Q: What does one-shot HSE06 on r2SCAN+rVV10 orbitals and geometries give for a free-standing (001) film of 6 cation layers cut from polar orthorhombic (Pca21) Hf0.5Zr0.5O2 (polar axis c, Hf and Zr in alternate planes, at -3% biaxial strain, bare, faces named by its polarization as cut) (remark: not checked against measurements; the film left that phase as it relaxed, and what it became depends on the search; the k-mesh can miss a band edge)?
A: The ionization potential (IP) on the positive-polarization side is 8.57 eV, the IP (P⁻ surface) is 8.57 eV, the electron affinity (EA) on the face with positive polarisation charge is 3.11 eV, the EA (negative polar face) is 3.11 eV and the calculated bandgap (counting any surface states) is 5.47 eV.

Q: What does one-shot HSE06 on r2SCAN+rVV10 orbitals and geometries give for a free-standing (101) film of 8 cation layers cut from polar orthorhombic (Pca21) ZrO2 (polar axis c, with 2 H2O taken up on each face and 1 × (H⁺ taken off on the positive face and H⁺ added on the negative face) per 37 Å² cell) (remark: this method missed its lab check; sensitive to the arrangement of H; the k-mesh can miss a band edge)?
A: The depth of the bulk valence band maximum below the vacuum level of the positive polar face is 7.43 eV and the bulk-referenced IP on the negative side of the polarization is 6.42 eV.